compound, space group, case, functional, unit-cell parameter a [Å], b-axis lattice constant [Å], c lattice constant [Å], density [g/cm³], average nearest-neighbor distance [Å], min. Ti–1NN distance [Å]
HfTi2Zn2Al2, C2/m, +1.5% biaxial strain in the (001) plane, r²SCAN, 8.492, 5.925, 9.475, 6.559, 2.657, 2.794